Computed values

| Formula | Theory | Remark | E<sub>sub</sub> (Zn replacing Mo, solid Zn and Mo as references) [eV] |
|---|---|---|---|
| Zn_Mo in MoSi<sub>2</sub>(112) (tetragonal, Si-terminated, site depth 5.0 Å) | BEEF-vdW on rescaled rev-vdW-DF2 geometries | the same calculation in rev-vdW-DF2 missed its lab check on pure metals | 3.47 |